{"formula": "bare monoclinic ZrO2(-111)", "case": "surface Zr atom (bonded to 6 O, and to O of the adsorbate; 1.3 Å below the adsorbate-free surface's top heavy atom) beside intact adsorbed CO2, coverage 0.75 per nm²", "xc": "HSE06 ΔSCF on r²SCAN+rVV10 geometries", "remark": "its lab check passed, but had no case like this; less sure for a transition metal in a compound", "Zr 3d5/2 BE shift from the substrate signal [eV]": 0.10}